{"formula": "tetragonal Li8N2Te", "sg": "I41md, No. 109", "case": "CB electrons", "xc": "r2SCAN + spin-orbit coupling", "Seebeck coefficient at 600 K and a carrier concentration of 1e+18 cm⁻³ [μV K⁻¹]": -682, "Seebeck coefficient at 600 K and a carrier concentration of 1e+19 cm⁻³ [μV K⁻¹]": -483, "Seebeck coefficient at 600 K and a carrier concentration of 1e+20 cm⁻³ [μV K⁻¹]": -288, "Seebeck coefficient at 600 K and a carrier concentration of 1e+21 cm⁻³ [μV K⁻¹]": -112}
{"formula": "rhombohedral Bi3Mg2Sb3O14", "sg": "R-3m, No. 166", "xc": "DFT-HSE06", "electronic contribution to the dielectric constant": 4.56, "refractive index": 2.14, "Δn": 0.008, "R (below E_g)": 0.131, "electronic part of the polarisability (α_el) [Å³ per formula unit]": 36.3}
{"formula": "monoclinic Sr2TiSnO6", "sg": "C2/m, No. 12", "case": "CB electrons", "xc": "HSE06 + spin-orbit coupling", "max. power factor/τ (T = 600 K) [×10¹⁰ W/(m K² s)]": 24, "max. power factor/τ (T = 900 K) [×10¹⁰ W/(m K² s)]": 31}
{"formula": "triclinic ZnIn2Te2Se2", "sg": "P1, No. 1", "xc": "r2SCAN+rVV10 and r2SCAN", "remark": "signs depend on the cell's orientation", "piezoelectric constant d31 [pC/N]": -1.9, "piezoelectric constant d32 [pC/N]": 1.6, "piezoelectric constant d33 [pC/N]": 0.2, "piezoelectric constant d34 [pC/N]": 0.4, "piezoelectric constant d35 [pC/N]": -1.6, "piezoelectric constant d36 [pC/N]": 6.6}